hexagonal PdRhMg4Si2 (space group P-6m2, #187); DFT-r2SCAN; volume: 16.9 Å^3/atom
monoclinic AuPd2Te4 (space group C2/m, #12); r2SCAN+rVV10; volume: 24.4 Å^3/atom
triclinic CrIn2ZnO6 (space group P1, #1); r2SCAN+U; volume: 11.3 Å^3/atom
cubic Zn6PtPdBa2 (space group Fm-3m, #225); DFT-r2SCAN; volume: 23.4 Å^3/atom